a Ge dangling bond (backed by two Si and one Ge) near the interface of SiO2 on relaxed Si0.75Ge0.25(001), 0.9 Å into the Si0.75Ge0.25 from interface 1, total charge 0, reaction: Ge• + HF → Ge-F + H by RPBE (remark: one path at one site in one model; the released atom ends up bonded, not free; the products have a lower arrangement; not checked against measurements) -> relative energy of the final state (zero: separated neutral dangling bond and HF gas molecule) 0.68 eV
diamond cubic Si [Fd-3m], Cl on Si's site, charge +2, 1 unpaired electron, no free-carrier scattering, 1e20 defects/cm³ by r2SCAN + T-matrix and Boltzmann transport (remark: this method missed its lab check on dopants that give free carriers; leaves out scattering by the defect's spin or reorientation; rough, as an atom is too loosely held to be harmonic; its structure depends on the supercell's size) -> κL (300 K, defect mass perturbation only) 159 W/mK, LTC at 300 K with the defect modelled solely by changes in interatomic force constants 45.2 W/mK
alpha-Al2O3 [R-3c], C on O's site next to Ga on Al's site, charge +1, spin 1/2, about C1 symmetry, nucleus: O with 1 C at 1.52 Å and 3 Al at 1.86 to 2.08 Å, 1.52 Å from the atom with the most spin by r2SCAN on HSE06 geometries (remark: this charge is never the stable one) -> eQV_zz/h at the ¹⁷O nucleus -8.81 MHz, N↑ − N↓ in the atom's Voronoi cell 0.041 electrons
t-phase ZrO₂ (P42/nmc) with 6.25% Tm (cation-site basis) and 1.56% compensating O vacancies (O-site basis), 0 GPa, Zr₃₀Tm₂O₆₃ quasirandom supercell, single configuration by r2SCAN+rVV10 (remark: this method missed its lab check) -> energy relative to the polar orthorhombic Pca2_1 phase -1.7 meV per formula unit
α-cristobalite SiO₂(101) slab with 4.9 single Si–OH groups per square nanometer of surface, reaction Y-O-H* + SiH(NMe2)3 → Y-O-SiH(NMe2)2* + HNMe2 (next cycle's ligand exchange; following O-H* + YCp3 → O-Y(C5H5)2* + CpH and then O-Y(C5H5)2* + H2O → O-Y(C5H5)(OH)* + CpH and then O-Y(C5H5)(OH)* + H2O → O-Y(OH)2* + CpH; the grafted Y is bonded to three O and one OH of the surface), in-plane supercell area of 1.63 nm² by r2SCAN+rVV10 (remark: a surface group had already gained or lost an atom, unlike in the equation; the reference surface relaxed to a lower form; the starting fragment isn't quite the equation's) -> vacuum-referenced highest occupied level of the reacted slab once any volatile product has desorbed -5.20 eV, energy of the slab's lowest unoccupied state relative to the vacuum level after reaction and removal of any gas-phase product -1.71 eV, change in slab dipole per cell along the outward normal from before to after the step, once any volatile product has left -0.23 e Å
adsorbate-free Co (0001) facet, Cl atom (bonded to Mo, and to 3 Co of the surface) of intact adsorbed MoOCl4, θ = 1.19 nm⁻² by r2SCAN on r2SCAN+rVV10 geometries (remark: at best metastable, as a reacted form is lower) -> ground-state partial charge on Cl from Bader analysis -0.56 e, Bader charge on Cl in the core-hole state, including the charge of the hole -0.06 e, Bader electrons gained by the adsorbate upon core-hole creation (overestimates the charge transfer) 0.65
COH* → CO* + H* step on the (001) face of Al/Cu-terminated η2-CuAl, indexed with b < c < a by rev-vdW-DF2 -> length of the breaking O-H bond in the transition state 1.37 angstrom, abs(ν_imag) at the TS, rigid slab 1268 cm-1, net Bader charge of the adsorbate at the transition state -1.94 e, E_ZPE(TS) − E_ZPE(IS) -0.17 eV
β-Ga2O3 (C2/m) with Pb on 1.67% of the Ga sites (6.3×10²⁰ cm⁻³), periodic array of neutral dopants, site beside 6 O, at the undoped r2SCAN lattice, site symmetry m, no spin-orbit coupling by TASK on r2SCAN geometries (remark: not checked against measurements; another form is close in energy, and other methods may prefer it; the conduction band edge is ill-defined) -> doping-induced shift of the lowest level of the split conduction band edge (minority spin) -1.048 eV, spectral weight of the lowest minority-spin CBM-derived level 27 %, ΔE on doping, 2nd-lowest split CBM level (minority spin) 0.266 eV, CBM spectral weight in the second lowest of its split levels (minority spin) 72 %
amorphous GaZnO_x (Ga/Zn = 2/1), O atom (bonded to 2 Ga and 1 Zn; 2.60 Å from the defect) at an O vacancy with one H 3.6 Å away (charge -1; as H on metal; the missing O was bonded to 2 Ga and 1 Zn; the metals nearest to the vacant site are Ga at 1.5 Å, Ga at 1.6 Å, Zn at 2.1 Å, Ga at 3.2 Å and Ga at 3.2 Å) by DFT-r2SCAN (remark: not checked against measurements; a learned potential made the glass; metals trap two of the electrons; includes a lasting rearrangement of the glass; without the cell's charged background, about 0.2 eV higher per unit of positive charge; with the core hole its sign may differ) -> O 1s binding energy shift without final-state effects, relative to the O average in the defect-free film 0.14 eV, O 1s binding energy shift in the initial-state approximation, relative to the same atom without the defect 0.29 eV
gallium antimonide (GaSb), Si–vacancy complex (Si_Sb–Va_Sb), defect charge +2, Cs point symmetry by PBEsol at r2SCAN's lattice -> average Si–Ga bond length (4 bonds of the defect Si, 64-site supercell, single k-point) 2.420 angstrom
the reaction Ru(C2H5)Cp(CO)2* → Ru(C2H5)Cp(CO)* + CO* on Ru(10-15) precovered with 8.9 NH per nm², 1.69 nm² cell by harmonic transition-state theory on RPBE//rev-vdW-DF2 (remark: may be too fast, as any rise to the separated fragments isn't counted; the reactant is unbound in this method, so this means little) -> log10(k1/s⁻¹), forward step, T = 200 °C 10.8, log10(k1/s⁻¹), forward step, T = 300 °C 11.3, log10(k1/s⁻¹), forward step, T = 400 °C 11.6
diffusion of the interstitial C along the coincidence interface of B20 CoSi(001) with Ti-terminated TiN(111), 6:15 coincidence cell, rotation angle 0°, TiN strained by 1.5% and -2.4% by RPBE (remark: the same calculation in r2SCAN missed its lab check; an idealized interface; not relaxed in its magnetic state; the interface was relaxed in a higher electronic state) -> migration barrier Em, [100] direction 1.60 eV, migration barrier Em, [010] direction 1.60 eV, minimum migration barrier over directions, relative to the bulk value 1.10 eV, migration barrier in the easiest direction minus the bulk's, plus the segregation energy -2.55 eV